Relaxed structures from a DFT study of the reaction InCH3(g) → InCH3* (adsorption of a growth species) on clean InN(000-1)-2×2 with In adatoms

They can include metastable forms and reference structures, such as a clean host or a free molecule. Learned potentials proposed many of the starting structures, and made any amorphous part.

A slab (CH21In52N51), relaxed in r2SCAN+rVV10 with the first 45 atoms held:
125
Lattice="12.2549 0 0 -6.1275 10.6131 0 0 0 27.5" pbc="T T F"
H 3.659 0.852 6
H 9.687 2.743 6
H -1.092 3.481 6
H -2.468 4.389 6
H 3.56 6.281 6
H 5.036 7.019 6
H 3.659 7.927 6
H -2.567 9.818 6
H -1.092 10.556 6
N 4.085 0 6.337
N -2.042 3.538 6.337
N 4.085 7.075 6.337
H 10.213 0 6.707
H 1.021 1.769 6.707
H 7.149 1.769 6.707
H 4.085 3.538 6.707
H 1.021 5.307 6.707
H 7.149 5.307 6.707
H -2.043 7.075 6.707
H -5.106 8.844 6.707
H 1.021 8.844 6.707
In 4.085 0 8.457
In 10.213 0 8.457
In 1.021 1.769 8.457
In 7.149 1.769 8.457
In -2.042 3.538 8.457
In 4.085 3.538 8.457
In 1.021 5.307 8.457
In 7.149 5.307 8.457
In -2.043 7.075 8.457
In 4.085 7.075 8.457
In -5.106 8.844 8.457
In 1.021 8.844 8.457
N 2.042 0 9.145
N 8.17 0 9.145
N -1.021 1.769 9.145
N 5.106 1.769 9.145
N 2.042 3.538 9.145
N 8.17 3.538 9.145
N -1.021 5.307 9.145
N 5.106 5.307 9.145
N -4.085 7.075 9.145
N 2.042 7.075 9.145
N -1.021 8.844 9.145
N 5.106 8.844 9.145
In 2.042 0.003 11.318
In 8.177 0.008 11.29
In 5.1 1.78 11.299
In 11.231 1.761 11.317
In 2.051 3.544 11.296
In 8.168 3.521 11.31
In -1.02 5.295 11.29
In 5.094 5.299 11.322
In -4.092 7.087 11.287
In 2.057 7.058 11.31
In 5.109 8.846 11.296
In -1.032 8.855 11.303
N 1.025 8.839 11.938
N 4.088 0.017 12.008
N 1.024 1.781 11.994
N 7.132 1.755 12.033
N -2.042 3.537 11.995
N 1.008 5.302 12.023
N 7.153 5.306 11.956
N -2.039 7.066 11.978
N 4.1 7.089 12.011
N 7.139 8.85 12.032
N 4.085 10.599 12.036
N 4.082 3.525 12.061
In 1.042 1.836 14.148
In 10.201 3.53 14.143
In 7.158 5.312 14.097
In -2.043 7.045 14.12
In 1.045 8.822 14.067
In 4.101 0.071 14.158
In 7.095 1.731 14.2
In 4.071 3.52 14.249
In 0.995 5.29 14.187
In 4.145 7.119 14.168
In 7.126 8.864 14.201
In 4.097 10.568 14.204
N 2.07 7.069 14.746
N -1.019 8.851 14.7
N 2.05 0.032 14.785
N 11.233 1.761 14.778
N 8.149 3.515 14.76
N 5.126 5.314 14.766
N -4.067 7.084 14.821
N 2.025 10.567 14.862
N 2.03 3.581 14.963
N -1.067 5.293 14.965
N 5.103 1.769 15.098
N 5.128 8.858 15.084
In -0.947 8.911 16.79
In 2.006 0.204 16.914
In -0.888 1.746 16.912
In 8.054 3.594 16.892
In 5.219 5.329 16.91
In 2.183 7.037 16.867
In 8.15 6.967 16.966
In 1.969 10.418 17.004
In -1.122 5.189 17.147
In 2.004 3.612 17.204
In 5.086 1.846 17.393
In 5.144 8.828 17.373
N 1.02 1.84 17.719
N 10.09 3.364 17.703
N 7.171 5.296 17.682
N 0.974 8.647 17.686
N -4.895 8.884 17.745
N 10.135 0.104 17.784
N 7.287 1.704 17.786
N 4.072 3.724 17.844
N 0.918 5.505 17.828
N 4.106 6.973 17.8
N -2.082 10.517 17.752
N -1.947 7.251 17.918
In 9.193 1.766 18.91
In -3.061 8.935 18.918
In 0.19 7.157 19.118
In 3.716 5.363 19.523
C -0.104 7.397 21.231
H -1.032 6.904 21.519
H -0.161 8.462 21.458
H 0.728 6.953 21.777

A slab (CH21In52N51), relaxed in r2SCAN+rVV10 with the first 45 atoms held:
125
Lattice="12.2549 0 0 -6.1275 10.6131 0 0 0 27.5" pbc="T T F"
H 3.659 0.852 6
H 9.687 2.743 6
H -1.092 3.481 6
H -2.468 4.389 6
H 3.56 6.281 6
H 5.036 7.019 6
H 3.659 7.927 6
H -2.567 9.818 6
H -1.092 10.556 6
N 4.085 0 6.337
N -2.042 3.538 6.337
N 4.085 7.075 6.337
H 10.213 0 6.707
H 1.021 1.769 6.707
H 7.149 1.769 6.707
H 4.085 3.538 6.707
H 1.021 5.307 6.707
H 7.149 5.307 6.707
H -2.043 7.075 6.707
H -5.106 8.844 6.707
H 1.021 8.844 6.707
In 4.085 0 8.457
In 10.213 0 8.457
In 1.021 1.769 8.457
In 7.149 1.769 8.457
In -2.042 3.538 8.457
In 4.085 3.538 8.457
In 1.021 5.307 8.457
In 7.149 5.307 8.457
In -2.043 7.075 8.457
In 4.085 7.075 8.457
In -5.106 8.844 8.457
In 1.021 8.844 8.457
N 2.042 0 9.145
N 8.17 0 9.145
N -1.021 1.769 9.145
N 5.106 1.769 9.145
N 2.042 3.538 9.145
N 8.17 3.538 9.145
N -1.021 5.307 9.145
N 5.106 5.307 9.145
N -4.085 7.075 9.145
N 2.042 7.075 9.145
N -1.021 8.844 9.145
N 5.106 8.844 9.145
In 8.184 0 11.287
In -1.018 1.77 11.318
In 5.096 1.764 11.29
In 2.044 3.549 11.296
In 8.185 3.534 11.303
In -1.009 5.307 11.299
In 5.083 5.31 11.31
In -4.082 7.086 11.29
In 2.042 7.061 11.322
In -1.035 8.834 11.31
In 5.107 8.847 11.296
In -4.091 10.607 11.317
N 7.142 5.307 11.939
N 4.084 0 11.995
N 1.03 1.777 11.994
N 7.139 1.768 11.978
N -2.029 3.549 12.008
N 4.088 3.524 12.023
N -2.046 7.054 12.033
N 4.09 7.095 12.011
N 1.018 8.848 11.956
N 7.137 8.838 12.036
N 4.094 10.608 12.032
N 1.011 5.298 12.061
In 1.069 1.82 14.147
In 7.123 1.753 14.12
In 7.118 5.317 14.067
In 1.021 8.855 14.098
In -2.044 10.599 14.143
In 4.083 3.507 14.187
In -1.989 3.587 14.158
In 1.012 5.286 14.248
In -2.049 7.01 14.201
In 4.093 7.149 14.169
In 7.104 8.832 14.205
In 4.113 10.603 14.201
N 8.174 3.543 14.7
N 5.087 5.327 14.747
N 8.168 0.02 14.821
N -0.998 1.791 14.784
N 2.039 7.097 14.765
N -1.03 8.815 14.76
N -4.092 10.609 14.778
N 8.138 7.037 14.863
N 5.117 1.723 14.964
N 2.086 3.549 14.963
N -1.02 5.304 15.098
N 5.107 8.87 15.084
In 8.191 3.635 16.791
In 1.955 0.105 16.912
In -0.827 1.839 16.912
In 5.003 5.408 16.868
In 2.006 7.184 16.909
In -0.915 8.773 16.892
In 8.038 6.914 17.006
In 1.958 10.541 16.967
In 5.052 1.623 17.145
In 2.126 3.542 17.203
In -0.945 5.329 17.392
In 5.074 8.868 17.374
N 10.141 0.203 17.744
N 1.083 1.804 17.718
N 7.002 5.165 17.689
N 1.001 8.858 17.683
N -2.132 10.421 17.702
N 4.307 3.548 17.827
N 10.15 3.456 17.752
N 1.189 5.389 17.844
N 3.986 7.042 17.8
N -2.168 7.163 17.786
N -4.977 8.829 17.784
N 7.253 1.941 17.92
In 9.271 1.817 18.917
In -3.068 8.846 18.909
In 6.104 3.74 19.118
In 2.785 5.9 19.521
C 6.412 3.58 21.236
H 6.257 2.546 21.541
H 7.43 3.887 21.477
H 5.707 4.224 21.76
